Simulation summary

According to r²SCAN+rVV10, Ag2CuO(SeO3) [Pc] has a V/N of 14 Å³ per atom.
According to r²SCAN, CuIrO2 [P-1] has a V/N of 11 Å³ per atom.